{"compound": "cerium niobate (CeNbO4)", "space_group": "I4_1/a", "method": "r2SCAN+U", "spontaneous magnetization [T]": 0.14}